Calculated properties

We ran r2SCAN+D3(BJ) on a freestanding sheet of In₆Ga₂TeSe₇ (Cm, No. 8) (layer number N = 1) (remark: doubtful) and found that its ionization potential is 6.04 eV. When V_Ir⁰ (site 1 of 2) in HfMnIr₂ (Pmmm, No. 47) (simulation box of 32 atoms) is calculated with r2SCAN+rVV10, the density of states within about 0.4 eV of the Fermi level is 0.331 states/eV per atom, the spin polarisation near the Fermi level is -5.27 %, the net spin moment of the cell is 0.689 μB and the largest spin moment on one atom is 3.940 μB. When Pb substituting for Sn (site 3 of 4) in NiAuSn6 (C2/m) (1 in 24) is calculated with OFR2 (remark: doubtful), the density of states within about 0.4 eV of the Fermi level is 0.483 states/eV per atom. When V_Pd⁰ in Pd₄Cu₅ (Immm, No. 71) (simulation box of 27 atoms) is calculated with DFT (r2SCAN), the mean outward shift of the defect site's first shell of neighbours is -0.037 Å and the largest shift of a host atom is 0.093 Å. We ran r2SCAN+SOC on a ScPt₂Zn₂Ga₂(0001) slab (R3̄m, No. 166) (13.8 Å slab) and found that its density of states within about 0.2 eV of the Fermi level is 0.447 states/eV per atom. We ran PET-MAD-S 1.6 (machine-learned potential) on Pb_Sn (site 2 of 2) in CaPd₁₂Sn₃ (P4/mmm, No. 123) (1 out of 6) and found that its substitution energy is 0.78 eV. When Vac_Te⁰ (next to 1 V and 2 Zr) in a sheet of Zr₂VTe₆ (simulation box of 27 atoms) is calculated with TM (remark: doubtful), the net spin moment of the cell is 5.666 μB. We ran optB88-vdW on the (11-20) surface of BaZn2Sb2 (P-3m1) (4.5 Å film) and found that its electron affinity is 2.48 eV. We ran TASK on V_Mg⁰ in Mg₂Zn₅Te₇ (Imm2, No. 44) (simulation box of 28 atoms) (remark: doubtful) and found that its net spin moment of the cell is 0.043 μB. We ran DFT (r2SCAN) on a Zr₂WGe₂(100) slab (P4/mbm, No. 127) (13.6 Å slab) and found that its density of states within about 0.2 eV of the Fermi level is 0.614 states/eV per atom. When Sn_In (next to 2 As and 2 Te) in AgIn₃As₂Te₂ (P4̄m2, No. 115) (1 out of 12) is calculated with SCAN+rVV10 (remark: doubtful: it includes the strain energy of another functional's geometry), the substitution energy is 0.86 eV. We ran DFT (PBEsol) on Fe_Co in Sc₂Ru₃Co (R3̄m, No. 166) (1 out of 4) and found that its density of states within about 0.4 eV of the Fermi level is 1.045 states/eV per atom, its spin polarisation near the Fermi level is -16.15 %, its net spin moment of the cell is 3.218 μB and its largest spin moment on one atom is 1.951 μB. We ran r2SCAN+SOC on a neutral In vacancy in Ba2Pd3In (R-3m) (24-atom cell) and found that its density of states within about 0.4 eV of the Fermi level is 0.468 states/eV per atom. When CaIrZn₂ (Cmcm, No. 63) is calculated with DFT (r2SCAN), the formation energy is -0.39 eV per atom. When Cᵢ⁰ in ScZr₄In₅ (P4/mmm, No. 123) (40-site supercell, all Δμ = 0 relative to the elemental phases) is calculated with DFT (PBEsol) (remark: doubtful), the formation energy is 0.17 eV. We ran HISS on U₂SiGeO₈ (I4̄, No. 82) and found that its net magnetic moment is 0.33 μB per atom. We ran hybrid DFT (HSE06) on a Sc₃NO₃(010) slab (P2₁/m, No. 11) (4.7 Å slab) and found that its electron affinity is 2.34 eV. We ran DFT (r2SCAN) on Ni_Ti⁰ in TiNi₄Au (F4̄3m, No. 216) (simulation box of 24 atoms) and found that its mean outward shift of the defect site's first shell of neighbours is -0.001 Å and its largest shift of a host atom is 0.002 Å. When SrAg₂Zn₂ (P4/nmm, No. 129) is calculated with PET-OMat-S (machine-learned potential), the bulk modulus is 49 GPa. We ran DFT (r2SCAN) on Cu₅SnAs (P4/mmm, No. 123) and found that its lattice constant a is 4.042 Å and its lattice constant c is 6.242 Å. When N_O in powellite (CaMoO₄) (6.25% N-doped) is calculated with vdW-DF, the net spin moment of the cell is 1 μB and the largest spin moment on one atom is 0.635 μB. When a NbNi₂Al(110) slab (P4/mmm, No. 123) (9.8 Å slab) is calculated with MACE-MPA-0 (machine-learned potential), the surface energy is 1.92 J/m². We ran r2SCAN+D3(BJ)-ATM on Ag7Cu3 (R-3m) and found that its density of states within about 0.4 eV of the Fermi level is 0.271 states/eV per atom. We ran LDA (VWN) on Ni₇Sn (Fm3̄m, No. 225) and found that its density of states within about 0.4 eV of the Fermi level is 1.458 states/eV per atom, its spin polarisation near the Fermi level is -27.25 % and its largest spin moment on one atom is 0.463 μB.